First-principles data

r²SCAN+rVV10 run on bare anatase TiO2(101), F atom (bonded to C; one of 3 alike) of intact adsorbed CF3COOH, coverage 0.86 per nm² finished: bond length F-C = 1.33 Å, height above the adsorbate-free surface's top heavy atom = 3.2 Å